{"compound": "Cu3MnBr6O18", "space_group": "P-1", "method": "DFT-r2SCAN", "remark": "the magnetic order is undecided", "magnetic moment per atom [μ_B/atom]": 0.14}
{"compound": "Bi2O2(TeO3)", "space_group": "Aem2", "method": "r2SCAN+rVV10", "crystal density [g/cm³]": 7.97, "decomposition energy (negative if stable) [meV/atom]": -14, "cohesive energy [eV/atom]": 4.06, "measured": "density = 7.78 g/cm³ (smirnite, specific gravity)"}
{"compound": "(311)-oriented eta-carbide-type Cu2Ti4O surface", "method": "DFT-r2SCAN", "E_surf [J/m2]": 2.20}
{"compound": "Ba2Ag2Sn", "space_group": "Immm", "method": "DFT-r2SCAN", "modulus of elasticity in shear [GPa]": 17, "modulus of elasticity in tension [GPa]": 45}
{"compound": "Sr12Bi12O32(SO4)", "space_group": "P1", "system": "no spin", "method": "DFT-r2SCAN", "V/N [Å³/atom]": 16.4}
{"compound": "Heusler Co2TiSn", "space_group": "Fm-3m", "system": "(331) surface", "method": "DFT-r2SCAN", "E_surf [J/m2]": 2.25}
{"compound": "tetraphosphorus pentasulfide", "space_group": "P21", "method": "DFT-HSE06", "calculated smallest valence-to-conduction band separation at the same k-point [eV]": 3.23}
{"compound": "CoCu16Ca15O32", "space_group": "C2/m", "method": "r2SCAN+U", "V/N [Å³/atom]": 11.6}
{"compound": "chalcopyrite CGSe", "method": "DFT-r2SCAN", "r2SCAN electronic dielectric constant": 9.60, "measured": "electronic permittivity = 7.3 (298 K, from refractive index squared)"}
{"compound": "(170)-oriented Bi3Pd2Ca3 surface", "space_group": "Cmcm", "method": "r2SCAN+rVV10", "E_vac − EF [eV]": 3.56}
{"compound": "(21-31)-oriented Ti2Zr surface", "space_group": "P6/mmm", "method": "r2SCAN+rVV10", "E_vac − EF [eV]": 3.52}
{"compound": "BaBS3", "space_group": "P21/c", "method": "r2SCAN+rVV10", "ε_static (point-charge screening)": 7.9}
{"compound": "lithium monoarsenide", "space_group": "P21/c", "method": "r2SCAN+rVV10", "modulus of elasticity in shear [GPa]": 22, "modulus of elasticity in tension [GPa]": 54}
{"compound": "Ni6Ba2As5", "space_group": "I4/mmm", "method": "DFT-r2SCAN", "modulus of elasticity in shear [GPa]": 35, "modulus of elasticity in tension [GPa]": 91}
{"compound": "AgTmTe2", "space_group": "P-3m1", "method": "r2SCAN+rVV10", "V/N [Å³/atom]": 27.6}
{"compound": "(021)-oriented Cu2PdHf surface", "space_group": "Pmmn", "method": "DFT-r2SCAN", "E_vac − EF [eV]": 4.28}